Calculated properties

Ga₄AlBN₆ in R3, no. 146 (uniaxial strain ε = +1% along [0001]) was studied in r2SCAN, where its energy relative to the unstrained cell equals 1.216 meV/atom and its uniaxial stress, positive in tension equals 3.839 GPa. AgSn2Br5 in C2/c was studied in r2SCAN (remark: without LO-TO splitting), where its top optical phonon equals 176 cm⁻¹.